{"formula": "free-standing (101) slab of polar orthorhombic (Pca21) HfO2 with 8 cation layers", "case": "polar axis c, with 1 HF taken up on each face per 36 Å² cell", "xc": "HSE06 on r²SCAN+rVV10 geometries", "remark": "not checked against measurements; sensitive to the arrangement of H", "vacuum-level shift on going from the negatively to the positively polarised face [eV]": -2.77, "Δ(E_vac − E_VBM) relative to the bare film (bulk VBM, mean of the two faces) [eV]": 1.21}
{"formula": "a free-standing (011) film of 8 cation layers cut from polar orthorhombic (Pca21) Hf0.5Zr0.5O2", "case": "polar axis c, Hf and Zr in alternate planes, with 3 HCl taken up on each face per 37 Å² cell", "xc": "PBEsol on r²SCAN+rVV10 geometries", "remark": "not checked against measurements; it may have no barrier to the lower form; some molecules are loosely bound and turn easily; sensitive to the arrangement of H; only metastable", "vacuum-level shift on going from the negatively to the positively polarised face [eV]": -2.00}
{"formula": "free-standing (101) slab of polar orthorhombic (Pca21) ZrO2 with 12 cation layers", "case": "polar axis c, with 1 × (OH⁻ added on the positive face and H⁺ added on the negative face) per 37 Å² cell", "xc": "LDA on r²SCAN+rVV10 geometries", "remark": "not checked against measurements; sensitive to the arrangement of H", "vacuum-level shift on going from the negatively to the positively polarised face [eV]": 0.13}